NNbSc in #123
functional: PBEsol
density: 6.18 g/cm3
energy relative to the most stable decomposition products: 95 meV atom⁻¹
N(EF): 0.63 per eV per atom

Ag₉Au₆KRb₂ in #191
functional: r2SCAN
average volume per atom: 22.2 A^3/atom

Bi₃FeMn₅Sb₃ in #146
functional: r2SCAN
maximum local moment m_max: 3.99 Bohr magnetons
μ0M: 0.95 T
absolute spin polarisation at the Fermi level: 6 %
E(lowest non-FM order) − E(FM): 52 meV per magnetic atom

Hf₇N₁₆Y₈Zn in #166
functional: r²SCAN, from the optical spectrum
Drude plasma energy ħω_p: 4.70 eV

Hg₆O₂₄PbSrTi₈ in #146
functional: r2SCAN
net spin moment: 0.00 μB/atom

As₃PSi₂Zn₂ in #5
functional: r2SCAN
maximum directional lattice thermal conductivity at 300 K from the Boltzmann transport equation with r2SCAN: 21.96 W/m·K

(110)-oriented chalcopyrite As₂BeGe surface
functional: r²SCAN+rVV10
ionisation energy: 5.26 eV

(401)-oriented Al₆Ga₂GeSc₃ surface in #12
functional: r2SCAN
γ_surf: 1.00 J m-2